Simulation summary

r2SCAN run on a Si vacancy with added 4 H near the interface of HfO2/SiO2 on Si(001), 3.0 Å into the Si from interface 1, the upper (001) face of Si against SiO2 (remark: one site in one model; a nearby site is lower; a lower state of another sort isn't counted; not checked against measurements) finished: binding energy (positive if bound) relative to 4 separate atoms of interstitial H 6.5 Å into the Si (Fermi level at the VBM of Si) = 7.26 eV, binding energy (positive if bound) relative to 4 separate atoms of interstitial H 6.5 Å into the Si (Fermi level at mid-gap of Si) = 8.79 eV
B2GP-PLYP-D3(BJ)//ωB97X-D3(BJ) run on loss of NCO from La(NCO)3 to give La(NCO)2 in the gas phase (remark: not checked against measurements) finished: bond dissociation energy at 0 K = 5.32 eV
r2SCAN run on amorphous In-Ga-Zn oxide (In:Ga:Zn = 5:1:6), Ga atom (bonded to 4 O; 2.80 Å from the defect) at interstitial H (charge -1; as a hydroxyl; nearest metals In at 2.7 Å, Zn at 2.7 Å, Ga at 2.8 Å, Zn at 2.8 Å and Zn at 3.3 Å) (remark: not checked against measurements; a learned potential made the glass; it may ionize in a larger cell; metals trap two of the electrons, and in HSE06 such forms are almost never as stable as charge +1; without the cell's charged background, about 0.2 eV higher per unit of positive charge; with the core hole its sign may differ) finished: initial-state ΔBE(Ga 1s) vs. the Ga mean in the defect-free film = 0.00 eV, ΔE_B(Ga 1s, initial state) with respect to the same site in the defect-free cell = 0.01 eV
DD-PBE0 on HSE06 geometries run on HfZrO4 (space group Pc, no. 7), defect pair of lanthanum substituting for zirconium and fluorine substituting for oxygen, polar orthorhombic phase, Hf and Zr in alternate (001) planes, charge +1, spin 1/2, on the O site with 2 Hf and 1 Zr at a mean 2.11 Å, about C1 symmetry, nucleus: O with 2 Zr at 2.03 to 2.18 Å and 1 Hf at 2.14 Å, 4.55 Å from the atom with the most spin (remark: a lower, rearranged state exists) finished: isotropic part of the ¹⁷O hyperfine tensor = -2.28 MHz, ¹⁷O dipolar hyperfine coupling T (A∥ = a_iso + 2T) = -3.20 MHz, ¹⁷O quadrupolar coupling constant C_Q = 1.31 MHz, spin density integrated over the atom's Voronoi cell = 0.018 electrons
r2SCAN run on initially clean Al(111) surface with Br at a coverage of 1.2 × 10¹⁴ cm⁻², recoil ejection of AlBr from the surface, whole AlBr group kicked along the outward surface normal, 6 Al–Al bonds to the surface, group's Al atom 2.37 Å below the topmost atom, 0.83 nm² cell, 0 K finished: mean length of its Al-Al bonds to the surface before the kick = 2.86 Å, Al-Br interatomic distance within the group, before the kick = 2.37 Å, net Bader charge on the group before the kick = -0.04 e, net Bader charge of the kicked aluminum atom prior to recoil = 0.74 e, mean Bader charge ⟨q_Al⟩ of its bonding partners before the recoil = 0.00 e
r2SCAN-D4/SMD//B3LYP-D4 run on Si–N bond cleavage in SiF3-NHSiH3 (silicon nitride cluster model) via acid hydrolysis with aqueous H3O⁺, extra explicit waters: 2, etchant: 1 M, mechanism: associative (remark: this method missed its lab check; ωB97M-V's Si-N barriers are far below those from measured etch rates) finished: Gibbs energy of activation at 25 °C taken as the largest increase from the reactants or any preceding minimum = 52.3 kJ mol⁻¹, per-bond log10 TST rate (rate in s⁻¹) for 1 M etchant at T = 25 °C = 3.6
r2SCAN+rVV10 run on ZnF2(110), reaction Zn(PMe3)* + PMe3(g) → Zn(PMe3)2* at a top Zn atom (originally bonded to 5 F), 1.65 nm² cell (remark: not checked against measurements; a state may be metastable) finished: reaction energy of the ligand uptake step = 0.11 eV
RPBE ΔSCF on r2SCAN+rVV10 geometries run on bare Cu(111), C atom (bonded to H and 2 C; one of 5 alike) of intact adsorbed SiPh(OMe)3, coverage 0.67 per nm² (remark: its lab check passed, but had no case like this) finished: C 1s core-level binding energy relative to E_F (calibrated against one experimental peak) = 284.27 eV